hexagonal HfTi2C (#194) / OFR2 / formation energy from the elements -0.53 eV per atom
monoclinic Ti2LuMg3N3O3 (#12) / AM05 (remark: doubtful: it includes the strain energy of another functional's geometry) / formation energy from the elements -2.17 eV per atom
hexagonal Cu3GeTe2 (#194) / optB88-vdW (remark: doubtful: it includes the strain energy of another functional's geometry) / formation energy from the elements 0.11 eV per atom
rhombohedral Rh6Zr7 (#166) / MACE-MPA-0 (machine-learned potential) / formation energy from the elements -0.68 eV per atom
Pb2KCuS2F2 (P-4m2) / GGA-PBEsol / formation energy from the elements -0.97 eV per atom
orthorhombic NiPdCo6 (#25) / r2SCAN-L / formation energy from the elements 0.04 eV per atom
tetragonal In2AsSb2P5 (#119) / GGA-PBEsol / formation energy from the elements 0.19 eV per atom
hexagonal Al3Pd2U (#191) / GGA-PBEsol (remark: not the ground state) / formation energy from the elements -0.52 eV per atom
Ni5CuSi4 (P4/mmm) / MACE-MPA-0 (machine-learned potential) / formation energy from the elements -0.32 eV per atom
cubic AlIrZrCa (#216) / GGA-PBEsol / formation energy from the elements -0.49 eV per atom
orthorhombic BaAsF (#63) / GGA-PBEsol / formation energy from the elements -2.37 eV per atom
tetragonal NbTlLi2O4 (#121) / GGA-PBEsol / formation energy from the elements -2.11 eV per atom
monoclinic AlIn2P2As (#8) / PET-MAD-S 1.6 (machine-learned potential) / formation energy from the elements -0.47 eV per atom
orthorhombic ZnInCsSe2 (#67) / GGA-PBEsol / formation energy from the elements -0.62 eV per atom
trigonal Zr6C2N (#162) / SevenNet-0 (machine-learned potential) / formation energy from the elements -0.88 eV per atom
MnCu4ZnGaSn (P4/mmm) / GGA-PBEsol / formation energy from the elements 0.03 eV per atom